Computed values

Crystal  Symmetry  System  Theory  Remark  Highest-frequency Γ mode without LO–TO splitting [cm^-1]
PbSe₂  I4/mcm, tetragonal  ε_[100] = +1.5%, uniaxial  PBEsol  without LO-TO splitting  258